First-principles data

Mg3CdSe4 (space group P-43m), holes by r²SCAN with spin–orbit coupling -> S (600 K, doping 1e+18 cm⁻³) 695 uV/K, S (600 K, doping 1e+19 cm⁻³) 497 uV/K, S (600 K, doping 1e+20 cm⁻³) 303 uV/K, S (600 K, doping 1e+21 cm⁻³) 139 uV/K
orthorhombic MgCdTe$_{2}$ (space group Pmc2$_{1}$), holes by r²SCAN with spin–orbit coupling -> S (600 K, doping 1e+18 cm⁻³) 610 uV/K, S (600 K, doping 1e+19 cm⁻³) 413 uV/K, S (600 K, doping 1e+20 cm⁻³) 223 uV/K, S (600 K, doping 1e+21 cm⁻³) 73 uV/K